According to rVV10, rhombohedral MgAl₂Se₄ (R-3m) (remark: without LO-TO splitting) has a highest Γ-point phonon frequency of 450 cm⁻¹. According to DFT-PBEsol, CsRhTe2 (R-3m) (remark: without LO-TO splitting) has a highest Γ-point phonon frequency of 196 cm⁻¹. According to DFT-PBEsol, tetragonal ordered W₀.₄Mo₀.₆ (I4/mmm) (remark: without LO-TO splitting) has a highest Γ-point phonon frequency of 245 cm⁻¹. At the DFT (LDA) level, cubic Pd₃In (Pm-3m) (remark: without LO-TO splitting) shows a highest Γ-point phonon frequency of 213 cm⁻¹. At the DFT-PBEsol level, tetragonal Ca₄BiTe₂Br (I4/mmm) (remark: without LO-TO splitting) shows a highest Γ-point phonon frequency of 183 cm⁻¹. According to HISS, monoclinic Ga₄AlAs₃N₂ (C2) (at 8 GPa) (remark: without LO-TO splitting) has a highest Γ-point phonon frequency of 665 cm⁻¹. At the PET-OMat-S (machine-learned potential) level, tetragonal YScO₂S (P4mm) (remark: without LO-TO splitting) shows a highest Γ-point phonon frequency of 551 cm⁻¹. According to DFT-r2SCAN, hexagonal Sr₂Zn₂Sb₂O (P6₃/mmc) (remark: without LO-TO splitting) has a highest Γ-point phonon frequency of 561 cm⁻¹. At the PET-OMAD-S (machine-learned potential) level, Au3In (P4/mmm) (remark: without LO-TO splitting) shows a highest Γ-point phonon frequency of 158 cm⁻¹. According to HSE12s, orthorhombic TiCuGaAl (Pmmm) (on the lattice of HfCuGaAl) (remark: without LO-TO splitting) has a highest Γ-point phonon frequency of 300 cm⁻¹. At the DFT-PBEsol level, cubic HfTaV₄ (F-43m) (remark: without LO-TO splitting) shows a highest Γ-point phonon frequency of 321 cm⁻¹. At the PET-MAD-S 1.6 (machine-learned potential) level, Al7P3As3Sb (R3m) (remark: without LO-TO splitting) shows a highest Γ-point phonon frequency of 459 cm⁻¹. According to CAM-B3LYP, orthorhombic ordered CsPbICl₁.₅Br₀.₅ (Amm2) (remark: without LO-TO splitting) has a highest Γ-point phonon frequency of 213 cm⁻¹. At the MACE-MPA-0 (machine-learned potential) level, ScY2LuO6 (P3m1) (remark: without LO-TO splitting) shows a highest Γ-point phonon frequency of 624 cm⁻¹. According to DFT-PBEsol, monoclinic Sr₂GaTaO₆ (strontium gallium tantalate) (C2/m) (remark: without LO-TO splitting) has a highest Γ-point phonon frequency of 835 cm⁻¹. According to HSE06+D3(BJ), Sn2O3 (C2/m) (+1% biaxial strain in the (001) plane) (remark: without LO-TO splitting) has a highest Γ-point phonon frequency of 698 cm⁻¹. According to DFT-PBEsol, YGa2Ge2 (I4/mmm) (remark: without LO-TO splitting) has a highest Γ-point phonon frequency of 234 cm⁻¹. According to DFT-r2SCAN, cubic FrAlO₂ (Fd-3m) (remark: without LO-TO splitting) has a highest Γ-point phonon frequency of 868 cm⁻¹. According to DFT-r2SCAN, monoclinic MgNa₂SnSSe₃ (Cm) (remark: without LO-TO splitting) has a highest Γ-point phonon frequency of 326 cm⁻¹. At the DFT-PBEsol level, ZrW2N3 (R32) (remark: without LO-TO splitting) shows a highest Γ-point phonon frequency of 622 cm⁻¹. At the DFT (LDA) level, SrSnS2 (R-3m) (on the lattice of SrPbS2) (remark: without LO-TO splitting) shows a highest Γ-point phonon frequency of 238 cm⁻¹. At the DFT-PBEsol level, rhombohedral ordered Al₀.₅Ga₀.₅N (R3m) (+0.8% biaxial strain in the (0001) plane) (remark: without LO-TO splitting) shows a highest Γ-point phonon frequency of 770 cm⁻¹. According to DFT-PBEsol, tetragonal NbRuCo₂ (P4/mmm) (+1.5% shear strain between [001] and [110]) (remark: without LO-TO splitting) has a highest Γ-point phonon frequency of 242 cm⁻¹. According to PET-OMat-S+D3(BJ) (machine-learned potential), Ag2HgGeTe4 (I-42m) (+1% biaxial strain in the (100) plane) (remark: without LO-TO splitting) has a highest Γ-point phonon frequency of 215 cm⁻¹.